Simulation summary

We ran HSE03 on ZnMgSe2 [P3m1, trigonal] and found that its calculated E_gap is 2.59 eV.

When GaYN2 [P3m1, trigonal] is calculated with DFT-PBEsol, the lattice parameter a is 3.519 Å, the unit-cell edge length c is 5.450 Å, the ρ_calc is 5.302 g/cm^3, the ⟨dNN⟩ is 2.020 Å, the shortest Y nearest-neighbour distance is 2.155 Å and the longest Y–neighbour distance in the first coordination sphere is 2.309 Å.